{"formula": "α-quartz SiO2(0001) with 9.7 geminal silanols per nm²", "case": "etch step (*O)2Si(OH)2 + H3PO4(g) → (*O)Si(OH)2(OPO(OH)2) + *OH (H3PO4 breaking the Si-O back bond), 1.44 nm² cell", "xc": "HSE06-D3(BJ)//r2SCAN+rVV10", "theoretical initial thin-slab band gap including surface states [eV]": 7.64, "highest occupied level of the slab relative to the vacuum level before reaction [eV]": -9.30, "position of the slab's lowest empty level prior to reaction, with the vacuum level set to zero [eV]": -1.66, "theoretical energy gap Eg of the thin slab with its surface states at the transition state [eV]": 7.44, "theoretical energy gap Eg of the thin slab with its surface states after reaction, before product desorption [eV]": 7.44}
{"formula": "(2×1) Si(100) with one hydrogen atom chemisorbed on each atom of the surface dimers", "case": "etch step (*Si)2(*SiH)Si(OH) + H2O(g) → (*Si)(*SiH)Si(OH)2 + *SiH (H2O breaking the Si-Si back bond), 1.18 nm² slab model", "xc": "HSE06-D3(BJ)//r2SCAN+rVV10", "remark": "its k-points omit Γ, so the gap may be too wide", "theoretical initial thin-slab band gap including surface states [eV]": 2.09, "highest occupied level of the slab relative to the vacuum level before reaction [eV]": -5.39, "position of the slab's lowest empty level prior to reaction, with the vacuum level set to zero [eV]": -3.30, "theoretical energy gap Eg of the thin slab with its surface states at the transition state [eV]": 1.78, "theoretical energy gap Eg of the thin slab with its surface states after reaction, before product desorption [eV]": 2.21}